First-principles data

formula & space group & system & theory & remark & enthalpy relative to the P63/mmc phase [meV atom⁻¹] \\
\hline
silicon dioxide (SiO₂) & P4₁2₁2 & under 4 GPa pressure & PBE+D3(BJ) & - & -139.2 \\
wurtzite gallium(III) nitride & P6₃mc & under 1.5 GPa pressure & PET-MAD-S 1.6 (machine-learned potential) & doubtful: it includes the strain energy of another functional's geometry & -465.6 \\